Calculated properties

## orthorhombic Li3SiBO5 (Pna21), neutral silicon-site vacancy (V_{Si}), Si-rich
r2SCAN meta-GGA results
E_form: 12.61 eV

## β-BeLi2SiO4, neutral silicon-site vacancy (V_{Si}), Si-rich
r2SCAN meta-GGA results
E_form: 13.97 eV

## orthorhombic SiS2 (Ibam), neutral Si vacancy, Si-rich
r2SCAN meta-GGA results
E_form: 4.99 eV

## Na4MgGe2Se6 (C2), neutral Ge vacancy, Ge-rich
r2SCAN+rVV10 results
E_form: 2.90 eV